First-principles data

tetragonal ordered KMgAs₀.₅Sb₀.₅ in P4mm, No. 99 by DFT (PBEsol) => mass per unit volume 3.102 g/cm^3, avg. NN distance rNN 3.029 Å, a 4.654 Å, cell length c 7.997 Å, average of the 13 shortest interatomic distances from the K site 3.727 Å
monoclinic Hf₂ZrTe₄SSe in Cm, No. 8 by rVV10 => N(E) within ~0.4 eV of EF 0.258 states/eV per atom, energy relative to the composition-weighted average of Hf₂ZrS₅Se and Hf₂ZrTe₅Se in their Cm forms 8.894 meV atom⁻¹
NbCr2C2 in R-3m, +1.5% uniaxial strain along [1-100], other dimensions held by DFT (PBEsol) (remark: without LO-TO splitting) => highest phonon wavenumber at q = 0 (without LO–TO splitting) 621 cm-1
NbRu3Si2 in P4/mmm by SevenNet-l3i5 (machine-learned potential) => volume 14 A^3/atom